Bi2Te3-type indium(III) telluride by r2SCAN → N(E) within ~0.4 eV of EF 0.288 states/eV per atom
MoKCs2F6 (Fm-3m), radium at the cesium position, 1 in 6 by r2SCAN → energy of substitution 0.92 eV
HfY2N3(10-10) slab (P-3m1), 8.6 Å film by r²SCAN+SOC → E_vac − EF 3.36 eV
Cu2Ni2Ru(10-11) slab (R-3m), 8.8 Å film by PBEsol → computed bandgap energy 0.00 eV